HSE06 on r2SCAN geometries run on amorphous ternary oxide containing indium and gallium in a mole ratio of 1 to 2, Ga atom (bonded to 4 O; 3.69 Å from the defect) at an O vacancy (charge +2; the missing O was bonded to 1 In and 2 Ga; nearest metals Ga at 2.1 Å, Ga at 2.2 Å, In at 2.9 Å, In at 3.3 Å and Ga at 3.4 Å) (remark: such values missed their lab check; a learned potential made the glass) finished: nuclear quadrupole coupling constant C_Q of ⁷¹Ga = 16.7 MHz
r2SCAN run on amorphous ternary oxide containing indium and gallium in a mole ratio of 1 to 5, Ga atom (bonded to 5 O; to 4 O without the defect; 3.16 Å from the defect) at interstitial H (charge -1; as a hydroxyl; nearest metals Ga at 2.2 Å, Ga at 2.4 Å, In at 2.7 Å, In at 3.0 Å and Ga at 3.2 Å) (remark: such values missed their lab check; a learned potential made the glass; metals trap two of the electrons, and in HSE06 such forms are almost never as stable as charge +1; includes a lasting rearrangement of the glass) finished: nuclear quadrupole coupling constant C_Q of ⁷¹Ga = 16.9 MHz, electric field gradient asymmetry parameter = 0.68